The point defect Sb_Mo in 2H-MoS₂ (P6₃/mmc) was studied in r2SCAN+rVV10 with HSE06 band edges (remark: further charges may be stable), where its acceptor ionization energy (0/-) equals 0.33 eV and its acceptor level (0/-) below Ec equals 1.14 eV.